Simulation summary

| Formula | Space group | Case | Method | Remark | Result |
|---|---|---|---|---|---|
| Ti$_3$TaIr$_2$ | P4/mmm | 193Ir Mössbauer spectroscopy | r²SCAN | - | quadrupole splitting (QS) at the Ir site -2.92 mm/s; iridium electric field gradient (V$_{zz}$) -18.9 ×10²¹ V/m²; EFG asymmetry parameter η at the Ir site 0.00 |
| GeAs4Te7 | P-3m1 | - | r2SCAN + spin-orbit coupling | The undoped crystal's own electrons and holes change the coefficient by 10 μV/K or more up to 10¹⁸ per cm³ at 300 K, up to 10¹⁹ at 600 K and up to 10²⁰ at 900 K, and the second set's often at heavier doping and lower temperature too. Those values, of which some even have their sign reversed, hang on the gap, and on giving electrons and holes the same relaxation time. r2SCAN usually makes a gap too narrow | thermopower S (undoped, T = 300 K) 70 μV K⁻¹; thermopower S (undoped, T = 600 K) 33 μV K⁻¹; thermopower S (undoped, T = 900 K) -4 μV K⁻¹ |
| Ba$_3$Fe$_2$RuO$_9$ | P$\bar{3}$m1 | - | HSE06 | - | maximum magnitude of the atomic-sphere moment μ(Fe) 4.04 μB; maximum magnitude of the atomic-sphere moment μ(Ru) 1.18 μB; maximum magnitude of the atomic-sphere moment μ(O) 0.13 μB |
| Y$_2$Pt$_3$AuSi$_4$ | P$\bar{4}$m2 | - | r²SCAN | - | gold electric field gradient (V$_{zz}$) -8.71 ×10²¹ V/m²; EFG asymmetry parameter η at the Au site 0.00; magnitude of the Au quadrupole coupling constant 115 MHz; highest Au NQR frequency 57.6 MHz |
| Rb$_4$AgZn$_3$F$_{12}$ | Im$\bar{3}$m | - | HSE06 | - | maximum magnitude of the atomic-sphere moment μ(Ag) 0.65 μB |
| C$_{24}$H$_{12}$B$_2$N$_4$S$_4$ | P$\bar{1}$ | - | r2SCAN+rVV10 shifted to the HSE06 gap | - | α$_{direct}$ at λ = 589 nm 25 per μm; ideal solar conversion efficiency of a 0.5 micron thick PV cell without phonon-assisted absorption 27.2 % |
| trigonal BeF$_2$(10$\bar{1}$1) with a hexagonal Pd$_2$Si(10$\bar{1}$0) overlayer | - | - | r2SCAN+rVV10 | this method failed a lab check: work of separation | interface separation energy 0.53 J/m² |
| BaAuBi | P6$_3$/mmc | 197Au Mössbauer spectroscopy | r2SCAN+rVV10 | - | quadrupole splitting (QS) at the Au site 3.50 mm/s; gold electric field gradient (V$_{zz}$) 33.0 ×10²¹ V/m²; EFG asymmetry parameter η at the Au site 0.00 |
| Sr$_2$Cu$_3$O$_5$ | Cmmm | Cu 2p level, reference: copper, in space group 225 | r²SCAN | Divalent Cu's line probably comes out about 2 eV too low, so even the shift's sign may be wrong | core-electron binding energy (CEBE) measured from the VB top 931.63 eV; core-level shift -1.07 eV; final-state contribution to the CLS -1.14 eV |
| TiPtZn | P$\bar{3}$m1 | - | r²SCAN | - | platinum electric field gradient (V$_{zz}$) 6.38 ×10²¹ V/m²; EFG asymmetry parameter η at the Pt site 0.00 |
| NiGeS$_3$ | C2/m | n-type carriers | HSE06 + spin-orbit coupling | - | thermoelectric power at 600 K and a carrier density of 1e+18 cm⁻³ -657 μV K⁻¹; thermoelectric power at 600 K and a carrier density of 1e+19 cm⁻³ -459 μV K⁻¹; thermoelectric power at 600 K and a carrier density of 1e+20 cm⁻³ -271 μV K⁻¹; thermoelectric power at 600 K and a carrier density of 1e+21 cm⁻³ -134 μV K⁻¹ |
| IrNb4Se10 | P-1 | 193Ir Mössbauer spectrum | r2SCAN+rVV10 | - | quadrupole splitting (QS) at the Ir site -2.14 mm/s; iridium electric field gradient (V$_{zz}$) -12.5 ×10²¹ V/m²; EFG asymmetry parameter η at the Ir site 0.82 |